Crystal & Space group & System & Functional & Remark & Result \\
\hline
N$_2$H$_4$* → 2 NH$_2$* on I-precovered Mo(110) (6.2 I/nm²) & - & 1.12 nm² cell & harmonic transition-state theory on optB88-vdW//rev-vdW-DF2 & the same calculation in rev-vdW-DF2 missed its lab check on clean surfaces' barriers; any barrier to entering the layer is left out; only an estimate, as no saddle converged & log10 of the reactive sticking coefficient at 300 °C, neglecting site blocking by the layer -0.1 \\
amorphous gallium zinc oxide with an atomic Ga:Zn ratio of 1:5 & - & Zn atom (bonded to 4 O; 3.26 Å from the defect) at interstitial H (charge -1; as H on metal; nearest metals Zn at 1.7 Å, Zn at 1.7 Å, Ga at 2.9 Å, Zn at 3.2 Å and Zn at 3.2 Å) & r²SCAN & not checked against measurements; a learned potential made the glass; usually not the lowest form at this charge; without the cell's charged background, about 0.2 eV higher per unit of positive charge; with the core hole its sign may differ & initial-state Zn 1s core-level binding energy shift relative to the Zn average in the defect-free film -0.03 eV; Zn 1s binding energy shift without final-state effects, relative to the same atom in the absence of the defect -0.01 eV \\
gaseous MgH(NHMe) & - & name: hydrido(methylamido)magnesium & binary-encounter-Bethe (BEB) theory on G0W0 levels//ωB97X-D3(BJ) & not checked against measurements & total cross section for ionization by electron impact at 10 eV 0.335 Å²; total cross section for ionization by electron impact at 12 eV 1.02 Å²; total cross section for ionization by electron impact at 15 eV 2.35 Å²; total cross section for ionization by electron impact at 20 eV 4.62 Å²; total cross section for ionization by electron impact at 30 eV 7.42 Å²; total cross section for ionization by electron impact at 50 eV 9.33 Å² \\
Ge DB backed by three Ge atoms near the Ge(001)/Al$_{2}$O$_{3}$ interface & - & 0.7 Å into the Ge from interface 1, the upper (001) face of Ge against Al2O3, total charge 0, reaction: Ge-H → H in one of that atom's back bonds & r2SCAN + harmonic transition-state theory & one path at one site in one model; a route with other bond changes is lower; only H's modes are counted; no tunnelling; not checked against measurements & k$_{H}$/k$_{D}$ for the forward reaction at 125 °C 1.5; k$_{H}$/k$_{D}$ for the forward reaction at 400 °C 1.5; kinetic isotope effect on the reverse rate constant, k$_{H}$/k$_{D}$, at 125 °C 1.3; kinetic isotope effect on the reverse rate constant, k$_{H}$/k$_{D}$, at 400 °C 1.3 \\
amorphous InGaZnO4 of low density (5.24 g/cm³) & - & O atom (bonded to 2 In and 1 Ga; 3.11 Å from the defect) at an O vacancy with one H 2.4 Å away (charge -1; as H on metal; the missing O was bonded to 1 Ga and 2 Zn; the metals nearest to the vacant site are Zn at 1.5 Å, Ga at 1.6 Å, Zn at 1.6 Å, Zn at 3.5 Å and Ga at 3.6 Å) & LAK on r2SCAN geometries & such values missed their lab check; a learned potential made the glass; metals trap two of the electrons, and in HSE06 such forms are almost never as stable as charge +1 & ¹⁷O quadrupolar coupling constant C_Q 3.92 MHz \\
amorphous gallium zinc oxide with an atomic Ga:Zn ratio of 1:1 & - & O atom (bonded to 2 Ga and 1 Zn; 3.16 Å from the defect) at interstitial H (charge -1; as a hydroxyl; nearest metals Zn at 2.4 Å, Zn at 2.5 Å, Ga at 2.6 Å, Zn at 2.7 Å and Ga at 2.9 Å) & r²SCAN & such values missed their lab check; a learned potential made the glass; metals trap two of the electrons; the sign means little, as η is near 1 & ¹⁷O quadrupolar coupling constant C_Q -5.56 MHz; η$_{Q}$ 0.91 \\
RuAl & Pm-3m & Rh migration by the vacancy mechanism, on Ru's site, paired with a vacancy of Ru, rich limits set by the pure elements or spontaneous vacancies, ignoring other compounds & PBEsol on r2SCAN geometries & the same calculation in r2SCAN missed its lab check; diffusion in real samples may be far faster & activation energy of diffusion with equilibrium vacancies, Ru-rich 4.08 eV; activation energy of diffusion with equilibrium vacancies, Al-rich 2.83 eV \\
a-La$_{2}$Si$_{2}$O$_{7}$ & - & over 5 supercells of 110 atoms each & PBE0-D3(BJ) on r2SCAN+rVV10 geometries & a learned potential made the glass & calculated median separation of the highest occupied and lowest unoccupied states at Γ, including tail states 6.59 eV \\
layered h-Al$_{0.75}$Sc$_{0.25}$N (constrained flat) doped with 8.33 cat.% Si and with C on 8.33% of the anion sites & - & fully relaxed Al$_{32}$Sc$_{12}$Si$_{4}$C$_{4}$N$_{44}$ supercell, one special quasi-random structure & HSE06 on r2SCAN+rVV10 geometries & not checked against measurements & valence band offset relative to the wurtzite phase (anion-aligned) 0.84 eV; conduction band minimum relative to that of the wurtzite phase, anion-aligned -0.23 eV \\
gaseous SnH2F2 & - & name: difluorodihydridotin & G0W0@ωB97X-D3(BJ)//ωB97X-D3(BJ) & not checked against measurements & binding energy of the occupied level numbered 8 from the HOMO, degenerate sets counted once 35.5 eV \\
vacancy-compensated Y-doped HfO$_{2}$ in the antipolar Pbca structure, 12.5% Y on cation sites, 3.12% V_O on O sites & - & on a (111) polar-phase template at +2% epitaxial strain, in its own energetically favored orientation, one Hf$_{28}$Y$_{4}$O$_{62}$ quasirandom configuration & r2SCAN+rVV10 & - & average Bader charge per Y atom 2.25 e; average Bader charge per Hf atom 2.73 e; average Bader charge per O atom -1.38 e \\
CH on Ir(100) & - & supercell area of 1.19 nm² & r2SCAN+rVV10//rev-vdW-DF2 & - & integral formation energy per adsorbate at 0.8 nm⁻², CH$_{4}$(g)/H$_{2}$(g) references 0.13 eV; integral formation energy per adsorbate at 3.4 nm⁻², CH$_{4}$(g)/H$_{2}$(g) references 0.13 eV; integral formation energy per adsorbate at 5.0 nm⁻², CH$_{4}$(g)/H$_{2}$(g) references 0.22 eV; integral formation energy per adsorbate at 6.7 nm⁻², CH$_{4}$(g)/H$_{2}$(g) references 0.28 eV; integral formation energy per adsorbate at 7.6 nm⁻², CH$_{4}$(g)/H$_{2}$(g) references 0.43 eV; integral formation energy per adsorbate at 8.4 nm⁻², CH$_{4}$(g)/H$_{2}$(g) references 0.55 eV \\
Pt (platinum) & Fm$\bar{3}$m, No. 225 & unsupported (111) film with a thickness of 0.68 nm, made, 3 atomic layers thick, top surface covered by an ordered oxygen overlayer at 7.5 atoms nm⁻², T = 300 K, current ∥ [1$\bar{2}$1] & r2SCAN on rescaled PBEsol geometries & not checked against measurements & ballistic electrical conductance per unit transverse length 8.61 G₀/nm; ballistic conductance normalised to cross-sectional area 0.976 ×10¹⁵ S/m²; (G$_{bal}$/A)/(G$_{bal}$/A)_bulk 0.474; conductivity ratio σ/σ$_{bulk}$ assuming equal, constant relaxation times 0.345; ballistic conductance normalized to the clean-film value in the same crystallographic direction 0.571 \\
pre-reactive complex in the gas-phase reaction of ZrF$_{4}$ with (CH$_{3}$)$_{3}$CNH$_{2}$ forming Zr((CH$_{3}$)$_{3}$CNH)F$_{3}$ and HF & - & spin singlet & ωB97X-D3(BJ) & - & H–F distance (bond formed in the reaction) 2.54 Å; MBO(H–F) for the bond formed during the reaction 0.00 \\
Zn-O bond-breaking reaction between HF and Zn(OH)(H$_{2}$O)$_{2}$-OGa(OH)$_{2}$(H$_{2}$O) in water (model cluster for oxides of In, Ga, Zn or Sn, including IGZO and ITO) & - & 1 M etchant, 3 more waters treated explicitly, bond from the metal to the incoming group forms first & LC-ωPBE-D3(BJ)/SMD//B3LYP-D4 & this method missed its lab check; the change with temperature is unreliable; the metal has fewer neighbors than in many solids, so may react far more easily than its film; the metal may hold too few waters; ωB97M-V's barriers on metals are below measured ones; forms with a further bridge, which can be much lower, were left out & log10 of the Eyring rate constant per bond (s⁻¹) at 80 °C and 1 M etchant 7.7 \\
five-coordinate site of GaF$_{3}$(01$\bar{1}$2) & - & reaction GaH2* + F* + H2(g) → GaH3* + HF(g) at a top Ga atom (originally bonded to 5 F), 2.01 nm² supercell & RPBE//r2SCAN+rVV10 & not checked against measurements; a state may be metastable & reaction energy of the ligand's uptake 0.83 eV \\
gas-phase dissociative electron attachment e⁻ + VCl3(OSiMe3) → VCl3 + OSiMe3⁻ & - & - & PBE0-D3(BJ)//ωB97X-D3(BJ) & not checked against measurements & thermochemical threshold E$_{th}$(0 K) 1.18 eV \\
wurtzite aluminium nitride & P6$_{3}$mc, No. 186 & pair made of a Ti dopant on an Al site and a Zn dopant on an Al site, charge 0, atom: N with 1 Ti at 1.87 Å, 2 Al at 1.88 Å and 1 Zn at 2.07 Å, 1.9 Å from the defect & PBEsol ΔSCF on r2SCAN geometries & such values missed their lab check & binding-energy shift of the N 1s photoemission peak from its position in the defect-free material 0.00 eV \\
amorphous In-Ga oxide (In:Ga = 2:1) & - & In atom (neighbours O at 2.04, 2.11, 2.16, 2.16, 2.25 and 2.36 Å; nearest metal In at 3.29 Å; 2.29 Å from the defect) at interstitial H (charge +1; as a hydroxyl; nearest metals In at 2.3 Å, In at 2.5 Å, In at 2.8 Å, In at 2.8 Å and In at 2.8 Å) & HSE06 ΔSCF on r2SCAN geometries & not checked against measurements; a learned potential made the glass; without the cell's charged background, about 0.2 eV higher per unit of positive charge & indium 3d core-level binding energy minus its mean value in the film without defects -0.19 eV \\
reaction Ni(EtCp)2(g) → Ni(s) + 19/2 C(s) + 9/2 CH4(g) & - & - & r2SCAN+rVV10//rev-vdW-DF2 & this method missed its lab check, putting depositions too far uphill & electronic energy change of the reaction, ΔE -5.61 eV; ΔG at 200 °C with each gas at 1 bar -7.66 eV; ΔG at 300 °C with each gas at 1 bar -8.03 eV; ΔG at 400 °C with each gas at 1 bar -8.39 eV \\
amorphous Ga-Zn oxide (Ga:Zn = 5:1) & - & O atom (neighbours Ga at 1.85 Å (which has 4 O), Ga at 1.93 Å (5 O), Ga at 1.98 Å (5 O)), defect-free, quenched sample 1, 1 eV broadening, energy scale calibrated to ZnO's measured peak & r2SCAN with half a core hole & not checked against measurements; a learned potential made the glass & peak absorption cross section at the oxygen K edge (1st peak out of 3) 1.07 Mb; O K-edge absorption cross section at the 2nd of 3 peaks 1.15 Mb; photoabsorption cross-section σ at the 3rd of 3 O K-edge peaks 0.62 Mb \\
Ge(100)-(2×1) with coadsorbed OH and H (one pair per dimer, all OH along one edge of the dimer row) & - & band of the Ge-O stretch of OH bonded to Ge (2 modes per cell) at the reacting site after the step O-H* + MoO2Cl2 → O-MoO2Cl* + HCl, 1.3 nm² surface cell & r2SCAN+rVV10 & the product may have lower forms & d$_{avg}$ of the bonds involved in the stretching mode 1.831 Å; k$_{∥}$ (Cartesian, interatomic, along the bond) 17.9 eV/Å² \\
4H-carborundum & - & Au dopant on a Si site, 4H polytype, charge +1, spin 1, on the hexagonal site of Si, about Cs symmetry, nucleus: C with 4 Si at 1.88 to 1.89 Å, 2.92 Å from the atom with the most spin & DD-PBE0 on HSE06 geometries & the ground state is unsure & ¹³C isotropic hyperfine parameter a$_{iso}$ 5.63 MHz; axial component b of the carbon-13 hyperfine tensor (A∥ = a + 2b) 1.83 MHz; N↑ − N↓ in the atom's Voronoi cell 0.033 electrons \\
α-aluminium oxide & - & Ru interstitial defect, charge +1, spin 1/2, about Ci symmetry, nucleus: Al with 6 O at 1.84 to 1.97 Å, 3.67 Å from the atom with the most spin, mean of 2 alike & r2SCAN on HSE06 geometries & the isotropic part lacks core polarization & isotropic hyperfine parameter a for ²⁷Al 1.57 MHz; b(²⁷Al) = (A$_{∥}$ − A$_{iso}$)/2 0.38 MHz \\
solid Al(C7H9N)Cl3 (C7H9N has SMILES Cc1cncc(C)c1) & - & molecular solid, space group: P$\bar{1}$, formula units per primitive cell: 2, packing: hypothetical, from the Ga analog & r2SCAN+rVV10//rev-vdW-DF2 & the same calculation in rev-vdW-DF2 missed its lab check on differences between like compounds; melting and decomposition are ignored; a very soft mode may overstate the entropy and pressure & log10 vapour pressure (Pa) at 100 °C 0.1 \\
amorphous gallium zinc oxide with an atomic Ga:Zn ratio of 2:1 & - & Zn atom (bonded to 4 O; 3.70 Å from the defect) at an O vacancy (charge 0; the missing O was bonded to 3 Ga; nearest metals Ga at 1.4 Å, Ga at 2.2 Å, Ga at 2.8 Å, Zn at 3.3 Å and Ga at 3.3 Å) & r²SCAN & such values missed their lab check; a learned potential made the glass & C_Q(⁶⁷Zn) -16.6 MHz; η$_{Q}$ 0.71 \\
H-terminated InN(0001) apart from the reaction site & - & reaction AlCH3(g) + NH2* → NH(AlH(CH3))* (insertion in a surface bond) at a surface In atom, 3/4 ML H, with an H-terminated In neighbour, 1.30 nm² supercell & r2SCAN+rVV10 & not checked against measurements; its electronic state is in doubt; the path was followed in a higher electronic state; the surface has already gained unpaired spins; the surface rearranged as it relaxed & pre-reaction adsorption energy, negative when bound -3.86 eV \\
amorphous indium zinc oxide with an atomic In:Zn ratio of 5:1 & - & 12 O atoms (those within 4 Å of the defect) at an O vacancy (charge +2; the missing O was bonded to 4 In; nearest metals In at 2.4 Å, In at 2.4 Å, In at 2.5 Å, In at 2.6 Å and Zn at 3.7 Å) & r²SCAN & not checked against measurements; a learned potential made the glass; without the cell's charged background, about 0.2 eV higher per unit of positive charge & mean O 1s binding energy shift in the initial-state approximation, relative to the same atoms without the defect 0.33 eV \\
a-Si$_{2}$N$_{2}$O carrying 1.7 NH$_{2}$, 3.4 OH and 3.4 NH groups per square nanometre & - & F atom (bonded to C; one of 6 alike) of intact adsorbed hexafluoroacetylacetone (enol), adsorbed at an areal density of 0.85/nm² & HSE06 ΔSCF on r2SCAN+rVV10 geometries & not checked against measurements; one small patch, and a learned potential made the glass; the surface is metastable, as it has a lower form; at best metastable, as a reacted form is lower & F 1s chemical shift relative to F bonded to C in gas-phase Hhfac, mean over 6 alike atoms -1.26 eV \\
the reaction RhCl3* → RhCl2* + Cl* on Rh(111) precovered with 11.9 Al per nm² & - & 1.01 nm² cell & RPBE//rev-vdW-DF2 & the search may have missed a lower arrangement of the layer; no saddle, as the path falls straight to the products; a reactant or product has no intact minimum & apparent barrier along the proposed path, referenced to the gas-phase reactant -1.79 eV \\
amorphous Ni36Al24C40 & - & melt-quenched & PBEsol & some light atoms bonded to each other; not fully relaxed; a learned potential made the glass & N(E$_{F}$) 0.31 states/(eV atom) \\
hydroxylated anatase TiO2(001), with 4.7 terminal OH per nm² & - & C atom (bonded to 3 H and C; C-C 1.48 Å) of intact adsorbed acetylacetone (enol), coverage 0.78 per nm² & HSE06 ΔSCF on r2SCAN+rVV10 geometries & not checked against measurements; the real surface's full reconstruction is left out & C 1s core-level shift with respect to C bound to 3 H and one C in gas-phase acetylacetone, 1.49 Å from its non-hydrogen neighbour 0.01 eV \\